Computed values

Task: estimate the r2SCAN+rVV10 result for monoclinic Li$_3$InGa$_2$O$_6$ [C2/m, #12].
Answer: compression modulus 129 GPa

Q: What does r2SCAN meta-GGA give for LaCu4P3 [P4/nmm]?
A: The compression modulus is 115 GPa.

Q: What does DFT (PBEsol) give for the (111) surface plane of cubic HfRe [Fd$\bar{3}$m, #227]?
A: The specific surface energy is 2.48 J/m².

Task: estimate the r2SCAN meta-GGA result for interstitial Cu in Al2Cr3O12 [P21/c].
Answer: single-atom copper binding energy in the host -0.13 eV, relaxation volume of one Cu interstitial -0.9 Å^3 and change in total cell magnetisation on addition of one copper atom 1 μ_B

Task: estimate the r2SCAN+rVV10 result for the (010) surface plane of triclinic V$_2$W$_8$Mo$_2$O$_{35}$ [P$\bar{1}$, #2] (remark: a learned potential puts a cut that couldn't be used 0.38 J/m² lower).
Answer: χ (semilocal DFT) 6.35 eV and E$_{vac}$ − E$_{VBM}$ (semilocal DFT) 7.96 eV

Task: estimate the r2SCAN meta-GGA result for orthorhombic CaFe$_2$Al$_8$Si$_2$ [Cmcm, #63].
Answer: theoretical density 3.66 g cm⁻³, decomposition energy (negative if stable) 50 meV atom⁻¹, cohesive energy per atom 4.03 eV/atom and Fermi-level density of states 0.20 per eV per atom

Q: What does r2SCAN+rVV10 give for orthorhombic HgAl$_2$GeAs$_4$ [Pmn2$_1$, #31]?
A: The theoretical density is 5.48 g cm⁻³ and the cohesive energy per atom is 3.35 eV/atom.

Task: estimate the r2SCAN meta-GGA result for the (001) surface plane of monoclinic CaCoSi$_2$ [P2$_1$/m, #11] (non-spin-polarized).
Answer: specific surface energy 1.19 J/m²

Task: estimate the DFT (PBEsol) result for tetragonal Li$_2$LaSi$_2$C [I4/mmm, #139].
Answer: theoretical density 3.50 g cm⁻³, decomposition energy (negative if stable) 192 meV atom⁻¹ and Fermi-level density of states 0.32 per eV per atom

Q: What does r2SCAN meta-GGA give for the (10$\bar{1}$3) surface plane of hexagonal ZrAuZn [P6$_3$/mmc, #194]?
A: The work function φ is 3.99 eV.

Task: estimate the r2SCAN+rVV10 result for CuMg3AlTe5 [P21].
Answer: formation energy -0.75 eV/atom

Task: estimate the HSE06 hybrid DFT result for Cd3Zn7Al4Se15 [Cm].
Answer: calculated electronic band gap 2.50 eV

Q: What does r2SCAN meta-GGA give for hexagonal Mo$_5$N$_9$ [P$\bar{6}$m2, #187]?
A: The magnetic moment per atom is 0.00 μ_B/atom.

Q: What does DFT (PBEsol) give for the (211) surface plane of cubic W$_3$ReGa$_2$C [Fd$\bar{3}$m, #227]?
A: The specific surface energy is 1.99 J/m².

Q: What does RPBE give for the (10-10) surface of Li2PtSi3 [P63/mmc]?
A: The C adsorption energy (RPBE) is 2.72 eV.

Q: What does r2SCAN meta-GGA give for the (100) surface plane of triclinic Be$_{11}$Al$_2$Si$_{11}$P$_{24}$ [P1, #1] (remark: may be polar)?
A: The specific surface energy is 1.45 J/m².

Q: What does r2SCAN meta-GGA give for LaSi2 [P6/mmm]?
A: The calculated electronic band gap is 0.00 eV.
In experiments on LaSi2 (C_c), the band gap is 0 eV (a metal, no gap).

Q: What does r2SCAN meta-GGA give for rhombohedral Sr$_2$Rh$_3$ [R$\bar{3}$m, #166]?
A: The calculated electronic band gap is 0.00 eV.

Q: What does r2SCAN+D4 give for monoclinic BiICl$_4$ [C2/c, #15]?
A: The average volume per atom is 33.9 Å³/atom.

Q: What does r2SCAN+U+rVV10 give for Cu23O12 [P222]?
A: The theoretical density is 6.26 g cm⁻³, the decomposition energy (negative if stable) is 33 meV atom⁻¹ and the Fermi-level density of states is 0.16 per eV per atom.

Q: What does r2SCAN+rVV10 give for RhZnSb [F-43m]?
A: The formation energy is -0.35 eV/atom.

Q: What does r2SCAN+rVV10 give for monoclinic Cd$_6$Zn(SH)S$_6$Cl [Pm, #6]?
A: The average volume per atom is 23.5 Å³/atom.

Task: estimate the r2SCAN meta-GGA result for triclinic ZnMnN$_2$ [P1, #1].
Answer: compression modulus 165 GPa

Task: estimate the r2SCAN+U+rVV10 result for rhombohedral W$_3$Mo$_2$O$_{15}$ [R3c, #161].
Answer: calculated min. direct gap 2.82 eV

Q: What does r2SCAN meta-GGA give for orthorhombic RuIrSn$_8$ [C222, #21]?
A: The formation energy is -0.08 eV/atom.

Q: What does r2SCAN+rVV10 give for monoclinic Hg$_2$Be$_2$AuAlTe$_6$ [C2, #5]?
A: The shear elastic modulus is 22 GPa and the tensile modulus is 59 GPa.

Q: What does r2SCAN meta-GGA give for Li2CaMgAl2N4 [P21/c]?
A: The theoretical density is 2.82 g cm⁻³, the decomposition energy (negative if stable) is 42 meV atom⁻¹ and the cohesive energy per atom is 4.47 eV/atom.

Task: estimate the r2SCAN+rVV10 result for orthorhombic Sc$_2$Ni$_3$ZnSb$_3$ [Imm2, #44].
Answer: formation energy -0.69 eV/atom

Q: What does r2SCAN meta-GGA give for tetragonal HgBe$_7$Te$_8$ [P$\bar{4}$2m, #111]?
A: The compression modulus is 57 GPa.

Q: What does r2SCAN meta-GGA give for orthorhombic Rh$_7$Au$_5$Be$_{10}$ [Amm2, #38]?
A: The magnetic moment per atom is 0.00 μ_B/atom.

Q: What does r2SCAN meta-GGA give for the neutral point defect $\mathrm{V_{Ni}}$ in cubic Sc$_2$NiIr [Fm$\bar{3}$m, #225]?
A: The total magnetic moment difference (cell with one vacancy minus perfect cell) is 0.00 μ_B.

Q: What does r2SCAN+U give for orthorhombic Eu$_2$Mo$_3$O$_{12}$ (europium(III) molybdate) [Pba2, #32] (remark: the magnetic order is undecided)?
A: The largest atomic magnetic moment is 5.93 μ_B, the spontaneous magnetization is 0.47 T and the energy advantage of parallel spin alignment over the best alternative arrangement is 0.0 meV per magnetic atom.